DFT results

At the PET-OMAD-S (machine-learned potential) level, Na2CdSiSeS3 [Cm] shows a volume of 21.0 Å³/atom. According to PET-OMat-S (machine-learned potential), CsRb2Ag3P2 [R-3m] has a volume of 31.1 Å³/atom. According to PET-OMAD-S (machine-learned potential), Al2PN [P4/mmm] has a volume of 12.5 Å³/atom. According to rev-vdW-DF2, Se5S3 [P1] has a volume of 26.6 Å³/atom. According to DFT (PBEsol), Co2PtNi8 [C2/m] has a volume of 10.9 Å³/atom. At the MACE-MPA-0 (machine-learned potential) level, Cu6Se3SCl4 [R3] shows a volume of 22.8 Å³/atom. At the HSE06 hybrid DFT level, ordered MgGeP0.5As1.5 [C2] shows a volume of 23.9 Å³/atom. According to DFT (PBEsol), InSnI3 [R-3] has a volume of 42.8 Å³/atom. According to DFT (PBEsol), RhCo [C2/m] has a volume of 12.0 Å³/atom. At the PET-MAD-S 1.6 (machine-learned potential) level, Ca2Mg3In2 [P-1] shows a volume of 27.1 Å³/atom. According to DFT (PBEsol), TaNb2W3 [P2/m] has a volume of 16.4 Å³/atom. At the DFT (PBEsol) level, Y3PdAg2 [P4/mmm] shows a volume of 22.2 Å³/atom. According to r2SCAN meta-GGA, ScSeS [P-1] has a volume of 21.5 Å³/atom. According to rVV10, MoNbSe4 [Pmma] has a volume of 22.1 Å³/atom. According to PET-OMat-S (machine-learned potential), CsRb2CrF6 [Fm-3m] has a volume of 21.3 Å³/atom. At the PET-MAD-S 1.6 (machine-learned potential) level, Zr4Ti4Zn4GaSi3 [I222] shows a volume of 16.5 Å³/atom.